Computed values

ordered SnCdS0.5Se1.5 (R3m) was studied in TASK, where its mean electron effective mass equals 0.18 m_e.
HfPt2S6 (R-3) was studied in r²SCAN+D3(BJ)-ATM, where its mean electron effective mass equals 1.07 m_e.
ordered Mg0.25Cd0.25Zn0.5Te0.5Se0.5 (C2) was studied in MGGAC, where its mean electron effective mass equals 0.18 m_e.
ordered BaHf0.5Zr0.5SiO5 (P-1) was studied in r²SCAN (remark: doubtful), where its mean electron effective mass equals 1.71 m_e.
HfZrNiS4 (Cm) was studied in r²SCAN (remark: doubtful: the gap is so narrow that the bands may be inverted), where its mean electron effective mass equals 0.74 m_e.
Cd2Zn4S3Se3 (P3m1) was studied in mTASK, where its mean electron effective mass equals 0.21 m_e.
Within TM, AcAgOTe (P4/nmm) is found to have a mean electron effective mass of 0.20 m_e.
Within r²SCAN+D3(BJ), ordered Mg0.25Cd0.25Zn0.5S (P3m1) is found to have a mean electron effective mass of 0.21 m_e.